Calculations on the (100) surface of Cu2InFeSe4 (space group I-42m) (5.6 Å film) with PBEsol yield a surface energy γ of 0.7 J/m2.